transition-state theory on optB88-vdW//r²SCAN+rVV10 predicts that the reaction MoO2Cl2 → MoO2Cl* + Cl* at a full inhibitor layer of hexanethiol (bound by HexSH → C6H13S* + ½ H2; 5.9 per nm²), less one molecule per cell, on bare Mo(110) (1.54 nm² cell, gas at 10 Pa) (remark: not checked against measurements; from a constrained structure, not a true saddle; the adsorbed precursor is ionized, so this holds only at about one per cell; the inhibitors move aside, over an unknown barrier; the rate leaves out the wait in a deeper state, so may be far too fast; the reference layer relaxed to a lower form; the top may be a constrained point on the way into the layer; with estimated vibrations) has a log10 of the rate constant from the adsorbed state in s⁻¹ at 400 °C of 7.0. ωB97M-V//r²SCAN+rVV10 predicts that the reaction O-H* + InMe3 → O-InMe2* + CH4 (InMe3 = trimethylindium) at a full inhibitor layer of aniline (bound by aniline + OH* → C6H6N* + H2O; 4.5 per nm²), less one molecule per cell, on amorphous Al2O3 with 7.2 OH per nm² (1.11 nm² cell) (remark: not checked against measurements; one patch of a glass that a learned potential made; the slab has a lower form) has an apparent activation energy relative to the separated reactants of 0.19 eV, a transition-state energy relative to the adsorbed state of 1.44 eV, a shift of the transition-state energy by the inhibitor, inhibited less uninhibited surface, each at its best site of 0.97 eV, a reaction energy to the adsorbed products, relative to the separated reactants of -1.46 eV and a ΔE_rxn (separated reactants → separated products) of -1.66 eV. r²SCAN+rVV10 predicts that the reaction MoO2Cl2 → MoO2Cl* + Cl* at a full inhibitor layer of CF3C2H4SH (bound by CF3C2H4SH → C3H4SF3* + ½ H2; 5.6 per nm²) on TiN (100), bare (A = 1.78 nm² per cell) (remark: not checked against measurements; the top may be a constrained point on the way into the layer) has an apparent activation energy relative to the separated reactants of 3.20 eV and a shift of the transition-state energy by the inhibitor, inhibited less uninhibited surface, each at its best site of 7.15 eV. rev-vdW-DF2//r²SCAN+rVV10 predicts that the reaction HfCl4 → HfCl3* + Cl* at a full inhibitor layer of aniline (bound by aniline → C6H6N* + H*; 1.7 per nm²) on RuO2 (110), bare (A = 1.18 nm² per cell) (remark: not checked against measurements; its electronic state is in doubt; r2SCAN+rVV10's magnetism here may be an artefact; the inhibitors move aside, over an unknown barrier) has a reaction energy to the adsorbed products, relative to the separated reactants of -2.81 eV. transition-state theory on r²SCAN+rVV10 gives the reaction Mo(cht)(CO)2* + H2 → Mo(cht)(CO)2(H2) (which leaves the surface) on amorphous HfO2 with 6.7 OH per nm² on which Mo(cht)(CO)3 has adsorbed as Mo(cht)(CO)2* with release of CO (at a gas pressure of 10 Pa, in a 1.19 nm² simulation cell) (remark: not checked against measurements; a higher saddle may lie on the way; one patch of a glass that a learned potential made; the precursor's own reaction is doubtful; the reference surface relaxed to a lower form; the surface rearranged as it relaxed) a log₁₀ of the net reaction rate per surface site (s⁻¹) at 150 °C, side reactions ignored of -6.1, a log₁₀ of the net reaction rate per surface site (s⁻¹) at 250 °C, side reactions ignored of -4.1, a log₁₀ of the net reaction rate per surface site (s⁻¹) at 350 °C, side reactions ignored of -2.9 and a log₁₀ of the net reaction rate per surface site (s⁻¹) at 450 °C, side reactions ignored of -2.0. r²SCAN+rVV10 gives the reaction O-H* + Mo(NMe2)4 → O-Mo(NMe2)3* + HNMe2 (Mo(NMe2)4 = tetrakis(dimethylamido)molybdenum) at a full inhibitor layer of bis(dimethylamino)dimethylsilane (bound by SiMe2(NMe2)2 + H* → SiC4H12N* + C2H7N; 2.1 per nm²), less one molecule per cell, on a-SiO2 (4.1 OH/nm²) (A = 1.45 nm² per cell) (remark: one patch of a glass that a learned potential made; the reference layer relaxed to a lower form; the slab has a lower form) a d_TS(H–N), reacting atoms of 1.38 angstrom, a d_TS(Mo–O), reacting atoms of 2.75 angstrom, a d_TS(O–H), reacting atoms of 1.12 angstrom and a d_TS(Mo–N), reacting atoms of 2.06 angstrom. transition-state theory on r²SCAN+rVV10 gives Hf(NO3)4 adsorbed on a full inhibitor layer of butanethiol (bound by BuSH → C4H9S* + ½ H2; 6.1 per nm²), less one molecule per cell, on bare tungsten(110) (A = 1.48 nm² per cell) (remark: not checked against measurements; the adsorbed precursor is ionized, so this holds only at about one per cell; the reference layer relaxed to a lower form; with estimated vibrations) an activation energy of non-dissociative desorption at 250 °C (Arrhenius) of 0.99 eV, a log10 A (s⁻¹), molecular desorption, 250 °C of 17.7, a decadic logarithm of the molecular desorption rate constant in s⁻¹ at 150 °C of 5.8, a decadic logarithm of the molecular desorption rate constant in s⁻¹ at 250 °C of 8.1 and a decadic logarithm of the molecular desorption rate constant in s⁻¹ at 350 °C of 9.6. transition-state theory on rev-vdW-DF2//r²SCAN+rVV10 predicts that the reaction Ru(acac)3 → Ru(acac)2* + acac* (Ru(acac)3 = tris(acetylacetonato)ruthenium) at a full inhibitor layer of (dimethylamino)trimethylsilane (bound by SiMe3(NMe2) → SiC5H14N* + ½ H2; 1.9 per nm²) on bare Ru(0001) (1.57 nm² cell, gas at 10 Pa) (remark: not checked against measurements; from a constrained structure, not a true saddle; the final products' energy is unknown; the inhibitors move aside, over an unknown barrier; with estimated vibrations) has a log₁₀ of the net reaction rate per surface site (s⁻¹) at 150 °C, side reactions ignored of -46.4, a log₁₀ of the net reaction rate per surface site (s⁻¹) at 250 °C, side reactions ignored of -38.9 and a log₁₀ of the net reaction rate per surface site (s⁻¹) at 350 °C, side reactions ignored of -33.8. transition-state theory on optB88-vdW//r²SCAN+rVV10 gives the reaction MoO2Cl2 → MoO2Cl* + Cl* at a full inhibitor layer of (dimethylamino)trimethylsilane (bound by SiMe3(NMe2) → SiC5H14N* + ½ H2; 1.9 per nm²) on bare copper(110) (at a gas pressure of 10 Pa, in a 1.08 nm² simulation cell) (remark: not checked against measurements; from a constrained structure, not a true saddle; the top may be a constrained point on the way into the layer; with estimated vibrations) an Arrhenius activation energy of the surface reaction starting from the adsorbed state at 400 °C of 1.62 eV, a log10 of the rate constant from the adsorbed state in s⁻¹ at 400 °C of 1.5, a base-10 logarithm of the reverse rate coefficient in s⁻¹ at 400 °C of 1.1 and a log10 of the forward rate per site in s⁻¹ at 400 °C, ignoring the reverse reaction of -1.1. transition-state theory on rev-vdW-DF2//r²SCAN+rVV10 gives the reaction C4H7O* + H2O → butanal + OH* at a full inhibitor layer of butanal (bound by butanal → C4H7O* + ½ H2; 5.4 per nm²) on bare platinum(111) (at a gas pressure of 10 Pa, in a 1.67 nm² simulation cell) (remark: r2SCAN+rVV10 missed its lab check on layers' densities and losses) an Arrhenius activation energy of the surface reaction starting from the adsorbed state at 250 °C of 1.48 eV, a log10 of the rate constant from the adsorbed state in s⁻¹ at 250 °C of -2.1, a base-10 logarithm of the reverse rate coefficient in s⁻¹ at 250 °C of 7.4 and a log10 of the reaction probability at 250 °C of -18.4. r²SCAN+rVV10 gives the reaction Ge-H* + MoCl5 → Ge-Cl* + MoHCl4 on H-covered Si0.5Ge0.5(100)-(2×1) in which both atoms of every dimer carry one H each (A = 1.22 nm² per cell) (remark: one random arrangement of the alloy) a length of the new Ge-Cl bond in the product of 2.19 angstrom. transition-state theory on rev-vdW-DF2//r²SCAN+rVV10 predicts that bis(ethylcyclopentadienyl)ruthenium adsorbed on a full inhibitor layer of butanethiol (bound by BuSH → C4H9S* + H*; 2.5 per nm²) on bare TiC(100) (1.21 nm² cell) (remark: not checked against measurements; with estimated vibrations) has an activation energy of non-dissociative desorption at 250 °C (Arrhenius) of 0.81 eV, a decadic logarithm of the molecular desorption rate constant in s⁻¹ at 150 °C of 8.5, a decadic logarithm of the molecular desorption rate constant in s⁻¹ at 250 °C of 10.4 and a decadic logarithm of the molecular desorption rate constant in s⁻¹ at 350 °C of 11.6. r²SCAN+rVV10 predicts that the reaction O-[C3H9Si]* + MoCl5 → O-MoCl4* + [C3H9Si]Cl at a full inhibitor layer of (dimethylamino)trimethylsilane (bound by SiMe3(NMe2) + H* → SiC3H9* + C2H7N; 2.8 per nm²) on OH-terminated wurtzite ZnO(0001) with a bridging hydroxyl density of 5.6 nm⁻² (A = 1.44 nm² per cell) (remark: a surface atom is drawn up, over an unknown barrier; may be too low, as electrons probably enter the slab's coarsely sampled conduction band; other bonds change too; the polar slab has an unscreened field) has a d_TS(Si–Cl), reacting atoms of 2.61 angstrom, a d_TS(Mo–O), reacting atoms of 1.75 angstrom, a d_TS(Si–O), reacting atoms of 1.86 angstrom and a d_TS(Mo–Cl), reacting atoms of 2.50 angstrom. transition-state theory on r²SCAN+rVV10 gives the reaction Ru(EtCp)2 → C14H17Ru* + H* (by C-H scission; Ru(EtCp)2 = bis(ethylcyclopentadienyl)ruthenium) at a full inhibitor layer of butylphosphonic acid (bound by BuPO3H2 → PC4H10O3* + ½ H2; 5.4 per nm²), less one molecule per cell, on bare cobalt(0001) (at a gas pressure of 10 Pa, in a 1.47 nm² simulation cell) (remark: not checked against measurements; assumes that the H is carried off; with estimated vibrations) a log₁₀ of the net reaction rate per surface site (s⁻¹) at 150 °C, side reactions ignored of -19.2, a log₁₀ of the net reaction rate per surface site (s⁻¹) at 250 °C, side reactions ignored of -15.8 and a log₁₀ of the net reaction rate per surface site (s⁻¹) at 350 °C, side reactions ignored of -13.4. RPBE//r²SCAN+rVV10 gives the reaction Hf(MeCp)2Me2 → Hf(MeCp)2Me* + Me* (Hf(MeCp)2Me2 = dimethylbis(methylcyclopentadienyl)hafnium) on bare C54-phase TiSi2(001) (A = 1.57 nm² per cell) (remark: r2SCAN+rVV10 missed its lab check on barriers; includes a rearrangement of the surface; its electronic state is in doubt; the saddle may be that of another motion; the slab has a lower form) a transition-state energy relative to the adsorbed state of 1.00 eV. optB88-vdW//r²SCAN+rVV10 predicts that the reaction Ru(tmm)(CO)3 → Ru(tmm)(CO)2* + CO (Ru(tmm)(CO)3 = tricarbonyl(trimethylenemethane)ruthenium) at a full inhibitor layer of ethanol (bound by EtOH + OH* → C2H5O* + H2O; 5.7 per nm²), less one molecule per cell, on native cobalt oxide, modelled as wurtzite CoO(0001) with 5.7 bridging OH/nm² (A = 1.40 nm² per cell) (remark: not checked against measurements; this method nearly closes the oxide's gap) has a reaction energy to the adsorbed products, relative to the separated reactants of 1.74 eV and a ΔE_rxn (separated reactants → separated products) of 1.75 eV. r²SCAN+rVV10 predicts that the reaction MoO2Cl2 → MoO2Cl* + Cl* on hydroxylated hexagonal La2O3(0001) (10.0 OH/nm²) (A = 1.20 nm² per cell) (remark: other bonds change too; the product is barely a minimum; the slab has a lower form; the surface has many forms, and lower ones may exist) has a length of the new Mo-O bond in the product of 1.86 angstrom and a length of the new Cl-La bond in the product of 2.99 angstrom. transition-state theory on r²SCAN+rVV10 predicts that the reaction O-H* + Ru(tmm)(CO)3 → O-Ru(CO)3(tmm·H)* (Ru(tmm)(CO)3 = tricarbonyl(trimethylenemethane)ruthenium) at a full inhibitor layer of 3-hexyne (bound by hexyne + H* → C6H11*; 2.7 per nm²), less one molecule per cell, on amorphous WO3 with 4.1 OH per nm² (a model of tungsten's native oxide) (1.46 nm² cell, gas at 10 Pa) (remark: not checked against measurements; one patch of a glass that a learned potential made; with estimated vibrations) has an Arrhenius activation energy of the surface reaction starting from the adsorbed state at 250 °C of 1.23 eV, a lg(A/s⁻¹) for the forward reaction of the adsorbed reactant, T = 250 °C of 13.0, a log10 of the rate constant from the adsorbed state in s⁻¹ at 250 °C of 1.1, a base-10 logarithm of the reverse rate coefficient in s⁻¹ at 250 °C of 7.0 and a log10 of the forward rate per site in s⁻¹ at 250 °C, ignoring the reverse reaction of -6.4. optB88-vdW//r²SCAN+rVV10 gives the reaction Si-H* + MoCl5 → Si-Cl* + MoHCl4 on hydrogen-terminated silicon (110) surface with one H atom on each topmost Si (A = 1.25 nm² per cell) (remark: not checked against measurements) a reaction energy to the adsorbed products, relative to the separated reactants of -0.70 eV, a ΔE_rxn (separated reactants → separated products) of -0.12 eV and a by-product desorption energy of 0.58 eV. transition-state theory on r²SCAN+rVV10 predicts that the reaction Hf(NMe2)4 → Hf(NMe2)3* + NMe2* (Hf(NMe2)4 = tetrakis(dimethylamido)hafnium) at a full inhibitor layer of 3-hexyne (bound by hexyne + H* → C6H11*; 2.7 per nm²), less one molecule per cell, on amorphous MoO3, OH coverage 4.1 nm⁻² (native MoOx model) (at a gas pressure of 10 Pa, in a 1.46 nm² simulation cell) (remark: not checked against measurements; a surface atom is drawn up, over an unknown barrier; from a constrained structure, not a true saddle; one patch of a glass that a learned potential made; the product can fall back, so it assumes a further step that takes 1 s; with estimated vibrations) has a log₁₀ of the net reaction rate per surface site (s⁻¹) at 150 °C, side reactions ignored of 3.4, a log₁₀ of the net reaction rate per surface site (s⁻¹) at 250 °C, side reactions ignored of -0.3 and a log₁₀ of the net reaction rate per surface site (s⁻¹) at 350 °C, side reactions ignored of -2.8. r²SCAN+rVV10 gives (2,4-dimethylpentadienyl)(ethylcyclopentadienyl)ruthenium adsorbed on hydroxylated m-ZrO2(-111) with 4.5 bridging OH/nm² (A = 1.33 nm² per cell) a closest C···Zr contact, C of the molecule to Zr of the surface of 2.88 angstrom and a net Bader charge on the adsorbed molecule of 0.01 e. transition-state theory on r²SCAN+rVV10 predicts that the reaction HfCp(NMe2)3 → C11H22HfN3* + H* (by C-H scission, on the surface's metal atoms; HfCp(NMe2)3 = (cyclopentadienyl)tris(dimethylamido)hafnium) on bare c-TaN(100) (distorted) (at a gas pressure of 10 Pa, in a 1.54 nm² simulation cell) (remark: this method missed its lab check on sticking probabilities; a structure isn't fully relaxed; includes a rearrangement of the surface; the ideal slab's distortion is peculiar to this cell; with estimated vibrations) has a log₁₀ of the net reaction rate per surface site (s⁻¹) at 150 °C, side reactions ignored of 0.8, a log₁₀ of the net reaction rate per surface site (s⁻¹) at 250 °C, side reactions ignored of 3.1, a log₁₀ of the net reaction rate per surface site (s⁻¹) at 350 °C, side reactions ignored of 4.0 and a log₁₀ of the net reaction rate per surface site (s⁻¹) at 450 °C, side reactions ignored of 4.0. transition-state theory on r²SCAN+rVV10 gives the reaction Mo(CO)6 → MoC5O5* + CO* on bare NiSi(010), in the setting Pnma, whose b is the shortest axis (1.13 nm² cell, gas at 10 Pa) (remark: this method missed its lab check on sticking probabilities; the product can fall back, so it assumes a further step that takes 1 s; the slab has a lower form) a log₁₀ of the net reaction rate per surface site (s⁻¹) at 150 °C, side reactions ignored of 0.3, a log₁₀ of the net reaction rate per surface site (s⁻¹) at 250 °C, side reactions ignored of 1.7, a log₁₀ of the net reaction rate per surface site (s⁻¹) at 350 °C, side reactions ignored of 1.3 and a log₁₀ of the net reaction rate per surface site (s⁻¹) at 450 °C, side reactions ignored of 0.6. transition-state theory on HSE06-D3(BJ)//r²SCAN+rVV10 gives MoF6 adsorbed on H-passivated Ge(100)-2×1 with each dimer atom bonded to one H (at a gas pressure of 10 Pa, in a 1.28 nm² simulation cell) (remark: not checked against measurements; an electron probably moves on adsorption; its electronic state is in doubt) a log10 of the fractional coverage of physisorbed or chemisorbed intact molecules in equilibrium with the gas at 250 °C, not counting reactions of -4.8.